DFT results

r2SCAN+rVV10 with HSE06 band edges gives a Sn-for-As substitution (SnAs) in CaAs (#189) (site 4h at 1/3 2/3 0.22, in the growth that favours it most) (remark: further charges may be stable) a defect formation energy at mid-gap of 1.67 eV.

r2SCAN with HSE06 band edges predicts that a Mg-on-Bi antisite (Mg_Bi) in VMgBiO5 (#14) (in the growth that favours it most) has a defect formation energy at mid-gap of 1.18 eV.

r2SCAN with HSE06 band edges predicts that an O-for-N substitution (ON) in scandium carbodiimide (Sc2(CN2)3) (#167) (in equilibrium with the phases into which the crystal would decompose) has a defect formation energy at mid-gap of 1.93 eV.

r2SCAN with HSE06 band edges gives Cl on O's site in Ba2Hf3O8 (C2/m) (site 4i at 0.4 0 0.53, in the growth that favours it most) (remark: further charges may be stable) a defect formation energy at mid-gap of -0.40 eV.

r2SCAN with HSE06 band edges predicts that Li on Zn's site in Cd4ZnS5 (R3m) (in the growth that favours it most) has a defect formation energy at mid-gap of 0.02 eV.

r2SCAN+rVV10 with HSE06 band edges predicts that an In-on-Cd antisite (InCd) in InCd2AgSe4 (#121) (in the growth that favours it most) has a defect formation energy at mid-gap of -0.11 eV.

r2SCAN+rVV10 with HSE06 band edges predicts that an Ag-site vacancy (VAg) in Al2CuAgTe4 (#82) (in the growth that favours it most) has a defect formation energy at mid-gap of -0.36 eV.

r2SCAN with HSE06 band edges predicts that interstitial Si in Si2(CN2)N2 (Aea2) (in equilibrium with the phases into which the crystal would decompose) (remark: further charges may be stable) has a defect formation energy at mid-gap of 6.60 eV.

r2SCAN with HSE06 band edges gives a Zr-for-Y substitution (ZrY) in MgAgYF6 (#102) (in the growth that favours it most) a defect formation energy at mid-gap of 1.49 eV.

r2SCAN with HSE06 band edges predicts that a Se-site vacancy (VSe) in AuYCaSe3 (#11) (site 2e at 0.68 0.25 0.47, in the growth that favours it most) (remark: further charges may be stable) has a defect formation energy at mid-gap of 1.26 eV.

r2SCAN with HSE06 band edges gives a native O interstitial (O_i) in β-dipotassium carbonate (#15) (in the growth that favours it most) a defect formation energy at mid-gap of 2.00 eV.

r2SCAN with HSE06 band edges predicts that a native S interstitial (S_i) in Cu4BaS3 (#63) (in the growth that favours it most) (remark: further charges may be stable; The perfect crystal gains by a distortion that a defect or a carrier set off in another calculation, so it is probably unstable at 0 K, and these numbers are for the undistorted form) has a defect formation energy at mid-gap of 1.60 eV.

r2SCAN+rVV10 with HSE06 band edges predicts that a Sn-for-In substitution (SnIn) in InScSe2 (#160) (in the growth that favours it most) has a defect formation energy at mid-gap of 0.63 eV.

r2SCAN+rVV10 with HSE06 band edges predicts that a H interstitial defect (H_i) in molybdenum sulfide selenide (MoSeS) (#164) (in the growth that favours it most) (remark: further charges may be stable) has a defect formation energy at mid-gap of 1.78 eV.

r2SCAN+rVV10 with HSE06 band edges gives a H interstitial defect (H_i) in γ-Sr2GeSe4 (in the growth that favours it most) a defect formation energy at mid-gap of 1.45 eV.

r2SCAN+rVV10 with HSE06 band edges predicts that a native Se interstitial (Se_i) in zinc-blende cadmium selenide (#216) (in the growth that favours it most) has a defect formation energy at mid-gap of 1.48 eV.

r2SCAN+rVV10 with HSE06 band edges predicts that a P-for-Si substitution (PSi) in chalcopyrite ZnSiSb2 (in the growth that favours it most) has a defect formation energy at mid-gap of 1.60 eV.

r2SCAN with HSE06 band edges predicts that an As-for-P substitution (AsP) in cadmium tetraphosphide (CdP4) (#14) (site 4e at 0.26 0.21 0.75, in the growth that favours it most) has a defect formation energy at mid-gap of 0.13 eV.

r2SCAN with HSE06 band edges predicts that a Co-for-Ga substitution (CoGa) in indium gallium zinc oxide (ZnInGaO4) (#160) (in the growth that favours it most) has a defect formation energy at mid-gap of 0.84 eV.

r2SCAN with HSE06 band edges predicts that a Sr-site vacancy (VSr) in Cu2SrO2 (#141) (in the growth that favours it most) (remark: further charges may be stable) has a defect formation energy at mid-gap of -0.39 eV.

r2SCAN with HSE06 band edges gives a S-site vacancy (VS) in Cu4Bi4S9 (#62) (site 4c at 0.19 0.25 0.25, in the growth that favours it most) (remark: further charges may be stable) a defect formation energy at mid-gap of 0.61 eV.

r2SCAN+rVV10 with HSE06 band edges predicts that a S-on-W antisite (SW) in MoWS4 (#38) (in the growth that favours it most) has a defect formation energy at mid-gap of 3.37 eV.

r2SCAN+rVV10 with HSE06 band edges predicts that P on N's site in C14H10N6S4Zn (P21212) (site 4c at 0.05 0.88 0.98, in equilibrium with the phases into which the crystal would decompose) has a defect formation energy at mid-gap of 3.49 eV.

r2SCAN with HSE06 band edges gives a C-for-N substitution (CN) in lithium azide (LiN3) (#12) (site 2d at 0 0.5 0.5, in equilibrium with the phases into which the crystal would decompose) (remark: further charges may be stable) a defect formation energy at mid-gap of 1.41 eV.